| Crystal | Symmetry | System | Theory | Remark | Result |
|---|---|---|---|---|---|
| FePt3 | P4/mmm | chromium-on-platinum substitution (site 2 of 2), 1 in 24 | PBEsol | doubtful: the run may have ended in a false, metastable or unconverged electronic or spin state | density of electronic states g(E) within roughly 0.4 eV on either side of the Fermi level 0.948 states/eV per atom; spin polarization ratio near the Fermi energy 7.23 %; cell spin magnetic moment 0.711 μ_B |
| BaLaAu4 | I-4m2 | - | BEEF-vdW | - | density of electronic states g(E) within roughly 0.4 eV on either side of the Fermi level 0.572 states/eV per atom |
| SrCa3Zn2 | P4mm | neutral Sr vacancy, 24-atom cell | r²SCAN | - | density of electronic states g(E) within roughly 0.4 eV on either side of the Fermi level 0.835 states/eV per atom |
| Ba3YNb2O9 | P-3m1 | - | r2SCAN+SOC | - | density of electronic states g(E) within roughly 0.4 eV on either side of the Fermi level 0.230 states/eV per atom |
| corundum-type Ti2O3 | - | - | HISS | - | density of electronic states g(E) within roughly 0.4 eV on either side of the Fermi level 0.017 states/eV per atom |
| Ti4C3Ge | P63/mmc | indium-on-germanium substitution, 25% In | HSE06 | - | density of electronic states g(E) within roughly 0.4 eV on either side of the Fermi level 0.223 states/eV per atom |
| Ca2PtAu | Amm2 | - | HISS | - | density of electronic states g(E) within roughly 0.4 eV on either side of the Fermi level 0.309 states/eV per atom |
| Sn3Ge5 | P-43m | C substituting for Sn, 8.33% C | PBEsol | - | density of electronic states g(E) within roughly 0.4 eV on either side of the Fermi level 0.109 states/eV per atom |
| SrAgSi | P63/mmc | barium-on-strontium substitution, 1 in 8 | HSE06 | - | density of electronic states g(E) within roughly 0.4 eV on either side of the Fermi level 0.543 states/eV per atom |
| W5Si3 | C2/c | Bi substituting for W (15-fold site), 1 in 20 | HISS | - | density of electronic states g(E) within roughly 0.4 eV on either side of the Fermi level 0.392 states/eV per atom |
| Y2AsSb | R-3m | hafnium-on-yttrium substitution, 1 in 14 | HISS | - | density of electronic states g(E) within roughly 0.4 eV on either side of the Fermi level 0.120 states/eV per atom |
| In6NPSb4 | Pmm2 | - | HSE06 | - | density of electronic states g(E) within roughly 0.4 eV on either side of the Fermi level 0.058 states/eV per atom |
| Zr2TiSn | P4/mmm | Hf substituting for Zr, 1 in 16 | HSE12 | - | density of electronic states g(E) within roughly 0.4 eV on either side of the Fermi level 0.771 states/eV per atom |
| Zr2GaSb3 | P-4m2 | zinc-on-gallium substitution, 1 in 4 | r²SCAN | - | density of electronic states g(E) within roughly 0.4 eV on either side of the Fermi level 0.393 states/eV per atom |
| BaFeO3 | Pm-3m | europium-on-barium substitution, 1 in 7 | PBEsol | - | density of electronic states g(E) within roughly 0.4 eV on either side of the Fermi level 0.463 states/eV per atom; spin polarization ratio near the Fermi energy 23.84 %; cell spin magnetic moment 30.41 μ_B; highest spin magnetic moment among all atomic sites 6.333 μ_B |
| LaCr6S8 | R-3 | - | PBEsol | - | density of electronic states g(E) within roughly 0.4 eV on either side of the Fermi level 0.526 states/eV per atom |